Simulation summary

[HSE06 hybrid DFT] Cd2PaVO6 (space group R3): calculated Eg = 2.1 eV
[r2SCAN meta-GGA] TiPdPtGa (space group I-4m2): number of electrons in occupied 4s states per Ga atom = 1.2, centroid of the occupied Ga 4s PDOS (EF = 0) = -7.54 eV, number of electrons in occupied 4p states per Ga atom = 2.5, centroid of the occupied Ga 4p PDOS (EF = 0) = -3.93 eV
[r2SCAN meta-GGA] Na3Sc2AlO6 (space group C2/m): energy above the convex hull = 50 meV per atom, cohesive energy (E_coh) = 5.62 eV/atom, density = 3.57 g cm⁻³
[r2SCAN+U] Ni2MnTi3(PO4)6 (space group R3): calculated Eg = 1.2 eV
[r2SCAN + spin-orbit coupling] C15H12Br2N2 (space group P-1): r2SCAN band gap with spin-orbit coupling = 3.12 eV
[r2SCAN+rVV10] AuNb4P2S20 (space group C2/c): average volume per atom = 22 Å3/atom
[r2SCAN meta-GGA] Mg2TiRh5B2 (space group P4/mbm): number of electrons in occupied 3d states per Ti atom = 2.7, centroid of the occupied Ti 3d PDOS (EF = 0) = -2.63 eV, number of electrons in occupied 4d states per Rh atom = 8.4, centroid of the occupied Rh 4d PDOS (EF = 0) = -3.04 eV, number of electrons in occupied 2p states per B atom = 2.5, centroid of the occupied B 2p PDOS (EF = 0) = -4.65 eV
[r2SCAN meta-GGA] HfNi9Ge2 (space group P4/mmm): intensity reflection coefficient at 450 nm = 53 %, intensity reflection coefficient at 550 nm = 61 %, intensity reflection coefficient at 633 nm = 67 %, intensity reflection coefficient at 650 nm = 68 %
[r2SCAN meta-GGA] FeNi2Zn (space group Cmmm): N(EF) = 0.46 per eV per atom
[r2SCAN meta-GGA] Pd5Zn (space group Cmmm): bulk modulus = 177 GPa
[HSE06 hybrid DFT] NiCrF6 (space group R-3): calculated direct gap Eg^dir = 2.62 eV
[r2SCAN+rVV10] C12H12FNO3 (space group P-1): E(VB) − E(VB−1) = 0.17 eV